- CdGaSc [P$\bar{6}$m2]: LDA DOS within ~0.2 eV of E$_{F}$ 0.658 states/eV per atom, mean magnitude of the group velocity on the Fermi surface 4.592 10⁵ m/s
- ordered Hf$_{0.5}$Zr$_{0.5}$Zn$_{2}$ [Immm]: LDA DOS within ~0.2 eV of E$_{F}$ 0.706 states/eV per atom
- Cu$_{2}$Ga$_{2}$La [P4/nmm], on the lattice of SrCu2Ga2: PBEsol+U DOS within ~0.2 eV of E$_{F}$ 0.662 states/eV per atom
- Al$_{3}$CoCu$_{2}$ [P4/mmm]: r2SCAN DOS within ~0.2 eV of E$_{F}$ 0.170 states/eV per atom, spin polarization around the Fermi energy 25.69 %, largest local magnetic moment (spin contribution) 0.872 μB